First-principles data

According to optB88-vdW//rev-vdW-DF2, CH3CNHC(ads) → CH3CNC(ads) + H(ads) on the Ru(0001) surface (remark: the same calculation in rev-vdW-DF2 missed its lab check) has a reaction barrier measured from the adsorbed reactant of 1.19 eV.
At the RPBE//rev-vdW-DF2 level, the reaction CH3C(CH2)CH2* → CH3C(CH)CH2* + H* on Mo(321) shows a reaction barrier measured from the adsorbed reactant of 1.05 eV.